{"compound": "skutterudite CoSb₃", "system": "under uniaxial strain of +0.5% in the [111] direction", "method": "DFT (r2SCAN)", "energy relative to the unstrained cell [meV/atom]": 0.247, "uniaxial stress, positive in tension [GPa]": 0.722}